Computed values

compound	case	theory	remark	ETS − E(gas-phase reactant) [eV]
CH3CH2I* → C2H5* + I* on EtCp-precovered Ru(0001) (1.9 EtCp/nm²)	supercell area of 1.59 nm²	RPBE//rev-vdW-DF2	any barrier to entering the layer is left out; further bonds break past the saddle	0.08
reaction Mo(CH2CHCH2)Cp(CO)2* → Mo(cyclo[CCHCHCHCH])(CH2CHCH2)(CO)2* + H* on Mo(321)	-	rev-vdW-DF2	this method missed its lab check	-4.76
elementary step CH3CH2OH(ad) → CH3CH2O(ad) + H(ad) on acac-modified Ir(111) (ligand density 3.1 nm⁻²)	1.61 nm² cell, acac: acetylacetonate	optB88-vdW//rev-vdW-DF2	the same calculation in rev-vdW-DF2 missed its lab check on clean surfaces' barriers; the layer has a lower arrangement that the search missed; the layer rearranges into a lower form than its reference; the search may have missed a lower arrangement of the layer; any barrier to entering the layer is left out	0.32
the reaction Rh(MeCp)(chd)* → Rh(cyclo[C(CH2)CHCHCHCH])(chd)* + H* on Rh(211) precovered with 7.9 O per nm²	1.78 nm² cell, chd: 1,3-cyclohexadiene	rev-vdW-DF2	this method missed its lab check on clean surfaces' barriers; the layer rearranges into a higher form than its reference, and a lower one may exist	-0.65